First-principles data

Formula  Space group  Functional  Lowest zone-center optical phonon frequency (negative if imaginary) [cm^-1]
KLiMg<sub>3</sub>O<sub>4</sub>  Cm  SevenNet-0+D3(BJ) (machine-learned potential)  102.3
thortveitite-type Zn<sub>2</sub>P<sub>2</sub>O<sub>7</sub>  -  hybrid DFT (HSE06)  63.39